Simulation summary

With GGA-PBEsol, we obtain for the band of the rock of NH2 bonded to Si (the 3rd highest in wavenumber of 3 such; one mode per cell) at the reacting site after the step N-H* + Hf(NEtMe)4 → N-Hf(NEtMe)3* + HNEtMe on β-Si₃N₄(0001) with NH₂ and NH coverages of 6.0 and 6.0 nm⁻² (1.5 nm² cell) (remark: such values missed their lab check in r2SCAN+rVV10; the product may have lower forms) a band position (harmonic approximation) of 816 cm-1.

Calculations on the band of the scissor of CH2 bonded to C and N (mixed with the antisymmetric deformation of CH3 bonded to C; one mode per cell) at the reacting site before the step O-Hf(NEtMe)(OH)2* + H2O → O-Hf(OH)3* + HNEtMe (earlier: Hf(NEtMe)4 binds at O-H and loses NEtMe as HNEtMe, then H2O replaces the grafted group's NEtMe with OH, releasing HNEtMe (twice)) on hydroxylated α-cristobalite SiO₂(101) (single silanols, 4.9 OH/nm²) (1.6 nm² cell) with r2SCAN+rVV10 (remark: such values missed their lab check in r2SCAN+rVV10) yield a band position (harmonic approximation) of 1470 cm-1 and a harmonic frequency with H replaced by D of 1060 cm-1.

With PBEsol at r2SCAN's lattice, we obtain for interstitial N in BN [F-43m] (charge 0, D2 but nearly D2d symmetry, local vibrational mode: the 2nd highest of 2) (remark: may lie within the host's longitudinal optical band) a harmonic wavenumber ν̃ of 1364 cm-1.

Calculations on the band of the bend of OH bonded to Si (mixed with the Si-O stretch of OH bonded to Si; one mode per cell) at the reacting site after the step H2O(g) → OH* + H* (at the two atoms of one dimer (bare Si and bare Si)) on clean Si(001)-2×1 (2.4 nm² cell) with rev-vdW-DF2 (remark: the product may have lower forms) yield a band position (harmonic approximation) of 773 cm-1.

With GGA-PBEsol, we obtain for the band of the Mo-F stretch of F bonded to Mo (one mode per cell) at the reacting site after the step MoF6 → MoF5* + F* on pristine W(110) (1.1 nm² cell) (remark: such values missed their lab check in r2SCAN+rVV10; the product may have lower forms) a band position (harmonic approximation) of 615 cm-1.

Calculations on the band of the O-H stretch of weakly hydrogen-bonded OH bonded to three La (the higher in wavenumber of 2 such; 2 modes per cell) at the reacting site before the step O-H* + HfCl4 → O-HfCl3* + HCl on hexagonal La₂O₃(0001) hydroxylated to 10.0 OH groups per nm² (1.2 nm² cell) with rev-vdW-DF2 (remark: such values missed their lab check in r2SCAN+rVV10; one of several forms of this termination) yield a harmonic freq. (intensity-weighted avg.) of 3654 cm-1.

Calculations on the band of the O-H stretch of hydrogen-bonded OH bonded to Ga and In (one mode per cell) at the reacting site before the step O-H* + WF6 → O-WF5* + HF on amorphous InGaZnO4 with 6.9 OH per nm² (1.2 nm² cell) with GGA-PBEsol (remark: such values missed their lab check in r2SCAN+rVV10; one small patch, and a learned potential made the glass) yield a band position (harmonic approximation) of 3112 cm-1.

With HSE06 at r2SCAN's lattice, we obtain for Si on Hf's site next to a vacancy of O in HfZrO4 [Pc] (polar orthorhombic phase, Hf and Zr in alternate (001) planes, charge +2, at a 3-fold site of O, C1 symmetry, local vibrational mode: the 2nd highest of 2) (remark: its lab check passed, but had no case like this; may lie within the host's longitudinal optical band) a harmonic wavenumber ν̃ of 831 cm-1.

With HSE06 at r2SCAN's lattice, we obtain for P on N's site next to a vacancy of Ga in wurtzite GaN [P63mc] (charge -3, Cs symmetry, local vibrational mode: the 2nd highest of 3, in a phonon gap) (remark: its lab check passed, but had no case like this) a harmonic wavenumber ν̃ of 426 cm-1.

Calculations on Te-site Cl next to Cd-site Na (Cl_Te–Na_Cd) in zincblende CdTe [No. 216] (charge 0, C3v symmetry, local vibrational mode: the 2nd highest of 2, 2-fold degenerate) with r²SCAN (remark: the cell may be too small; may lie within the host's longitudinal optical band) yield a harmonic wavenumber ν̃ of 161 cm-1 and a harmonic vibrational frequency (64-site supercell, single k-point) of 160 cm-1.

Calculations on Ge on C's site next to O on C's site in C [Fd-3m] (charge -1, C1 symmetry, local vibrational mode: the only one, mainly a stretch of C-O) with RPBE at r2SCAN's lattice yield a harmonic wavenumber ν̃ of 1418 cm-1.

Calculations on Y-site Al next to O-site N (Al_Y–N_O) in cubic Y₂O₃ (charge +3, C1 symmetry, local vibrational mode: the 5th highest of 6) with r²SCAN (remark: its lab check passed, but had no case like this) yield a harmonic wavenumber ν̃ of 658 cm-1 and a harmonic LVM frequency (defect nitrogen as ¹⁵N instead of ¹⁴N) of 650 cm-1.

With r2SCAN+rVV10, we obtain for a gain peak (mostly the antisymmetric C-H stretch of CH3 bonded to C) in the infrared difference spectrum (after less before, reacting groups only, field normal to the surface, 20 cm-1 line width) of the step O-H* + GaEt3 → O-GaEt2* + C2H6 on hydroxylated (1̄11) face of monoclinic-phase HfO₂ with singly coordinated OH at 2.3 nm⁻² and bridging OH at 2.3 nm⁻² (1.3 nm² cell) (remark: such values missed their lab check in r2SCAN+rVV10; the product may have lower forms) a band position (harmonic approximation) of 3072 cm-1.

With r²SCAN, we obtain for B on Al's site next to Ca on Al's site in wurtzite AlN [P63mc] (charge -1, Cs symmetry, local vibrational mode: the 2nd highest of 3) (remark: may lie within the host's longitudinal optical band) a harmonic wavenumber ν̃ of 913 cm-1 and a mode wavenumber in the harmonic approximation (defect B as B-10 rather than B-11) of 931 cm-1.

Calculations on the band of the C-H stretch of CH2 bonded to C and three Ru (the higher in wavenumber of 2 such; one mode per cell) at the reacting site after the step ZnEt* → Zn* + Et* (earlier: ZnEt2 dissociates at its bond to Et) on pristine Ru(0001) (1.0 nm² cell) with GGA-PBEsol (remark: such values missed their lab check in r2SCAN+rVV10; the product may have lower forms) yield a band position (harmonic approximation) of 2207 cm-1.

With r2SCAN+rVV10, we obtain for the band of the antisymmetric C-H stretch of CH3 bonded to two Rh (one mode per cell) at the reacting site after the step OMe* → O* + CH3* (earlier: OMe is adsorbed alone) on pristine Rh(111) (1.0 nm² cell) (remark: such values missed their lab check in r2SCAN+rVV10; the product may have lower forms) a band position (harmonic approximation) of 3083 cm-1, an anharmonic frequency (Morse estimate) of 2949 cm-1 and a harmonic frequency with H replaced by D of 2286 cm-1.

With r²SCAN, we obtain for C on O's site next to Y on Zr's site in monoclinic ZrO2 [P21/c] (charge +3, at a 3-fold site of O, C1 symmetry, local vibrational mode: the 2nd highest of 3, mainly a stretch of O-C) (remark: its lab check passed, but had no case like this) a harmonic wavenumber ν̃ of 1174 cm-1, a harmonic frequency with ¹³C substituted for ¹²C at the defect C atom of 1144 cm-1 and an ω_harm (¹⁶O→¹⁸O, one O at 1.32 Å from defect C) of 1156 cm-1.

With GGA-PBEsol, we obtain for the band of the wag of CH2 bonded to two C (one mode per cell) at the reacting site after the step O-H* + Si(nPr)Cl3 → O-Si(nPr)Cl2* + HCl on (0001)-oriented α-Al₂O₃ with a hydroxylated surface (15.3 bridging OH sites/nm²) (1.4 nm² cell) (remark: such values missed their lab check in r2SCAN+rVV10; the product may have lower forms) a band position (harmonic approximation) of 1310 cm-1.

Calculations on S-site N next to S-site O (N_S–O_S) in 2H-MoS₂ (2H polytype, at the measured lattice, charge -1, C3v symmetry, local vibrational mode: the highest of 3, shared by the defect's N and O) with HSE06 yield a harmonic wavenumber ν̃ of 713 cm-1.

With RPBE at r2SCAN's lattice, we obtain for Ti-site Al next to O-site N (Al_Ti–N_O) in anatase TiO₂ [No. 141] (charge +4, C1 symmetry, local vibrational mode: the 3rd highest of 4) (remark: its lab check passed, but had no case like this; the structure may be metastable in r2SCAN; may lie within the host's longitudinal optical band) a harmonic wavenumber ν̃ of 903 cm-1.

Calculations on the band of the antisymmetric C-H stretch of CH3 bonded to Ir (2 modes per cell) at the reacting site after the step Pt(MeCp)Me3 → Pt(MeCp)Me2* + Me* on bare Ir(111) (1.0 nm² cell) with GGA-PBEsol (remark: such values missed their lab check in r2SCAN+rVV10; other bonds also changed, which the equation doesn't show; the product may have lower forms) yield a harmonic freq. (intensity-weighted avg.) of 3021 cm-1.

Calculations on the band of the Ge-Si stretch of SiH bonded to two Cl and Ge (one mode per cell) at the reacting site after the step SiH2Cl2(g) → SiHCl2* + H* (at the two atoms of one dimer (bare Ge and bare Ge)) on clean Ge(001)-2×1 (2.6 nm² cell) with rev-vdW-DF2 (remark: the product may have lower forms) yield a band position (harmonic approximation) of 335 cm-1.

Calculations on Te-site N (N_Te) in zincblende ZnTe (charge -1, Td symmetry, local vibrational mode: the highest of 2, 3-fold degenerate) with r²SCAN yield a harmonic wavenumber ν̃ of 509 cm-1, a harmonic vibrational frequency (64-site supercell, single k-point) of 511 cm-1 and a harmonic LVM frequency (defect nitrogen as ¹⁵N instead of ¹⁴N) of 493 cm-1.

With r²SCAN, we obtain for Zn-site Al (Al_Zn) in wurtzite ZnO [No. 186] (charge +1, C3v symmetry, local vibrational mode: the 4th highest of 5, 2-fold degenerate, in a phonon gap) (remark: its lab check passed, but had no case like this) a harmonic wavenumber ν̃ of 306 cm-1.